Calculated properties

We ran r2SCAN+rVV10 on a free-standing (001) slab of polar orthorhombic (Pca21) HfO2 with 6 cation layers (polar axis c, with 1 × (O replaced by 2 Cl) on each face per 26 Å² cell, faces named by its polarization as cut) (remark: not checked against measurements; the film left that phase as it relaxed, and what it became depends on the search) and found that its mean bond length of O bound to 4 cations (at the polarization's negative face) is 2.18 Å and its mean Bader charge of O bound to 4 cations (at the polarization's negative face) is -1.36 e.